{"formula": "substitutional In on the Al site at the 180° domain wall lying in the (11-20) plane of wurtzite AlN", "case": "armchair-type inversion boundary, defect charge 0, wall area per defect 107 Å²", "xc": "r²SCAN+rVV10", "shortest bond distance around In at the energetically preferred domain-wall site [angstrom]": 2.09, "Q_B(In), lowest-energy site at the wall [e]": 1.56, "smallest In bond length, lower-energy domain [angstrom]": 2.09, "QTAIM (Bader) net charge of In in its favored domain [e]": 1.56}
{"formula": "LaPt2B2C", "sg": "I4/mmm", "case": "r2SCAN structure", "xc": "r²SCAN with spin–orbit coupling", "ρ₀λ product along a (constant mean free path approximation) [×10⁻¹⁶ Ω m²]": 14.1, "ρ₀λ product along c (constant mean free path approximation) [×10⁻¹⁶ Ω m²]": 16.8, "resistivity × mean free path (constant MFP, based on direction-averaged conductivity) [×10⁻¹⁶ Ω m²]": 14.9}